Computed values

We ran transition-state theory on r2SCAN+rVV10 on bis(cyclopentadienyl)dimethylhafnium adsorbed on a full inhibitor layer of (dimethylamino)trimethylsilane (bound by SiMe3(NMe2) + H* → SiC3H9* + C2H7N; 2.8 per nm²), less one molecule per cell, on amorphous SiO2 with 4.1 OH/nm² (in-plane cell area 1.45 nm², pressure of the gas 10 Pa) (remark: not checked against measurements; one patch of a glass that a learned potential made; the slab has a lower form; with estimated vibrations) and found that its log10 θ_eq of the intact molecule at 250 °C, neglecting reactions is -7.3.